K3Na3Bi2 (space group P4/nmm) | r2SCAN+rVV10, quasi-harmonic to first order | thermal pressure coefficient αK_T at 300 K calculated with r²SCAN: 1.94 MPa/K | r2SCAN Grüneisen parameter γ at 300 K: 1.54 | mean linear thermal expansion coefficient at 300 K from r2SCAN: 37.6 ppm/°C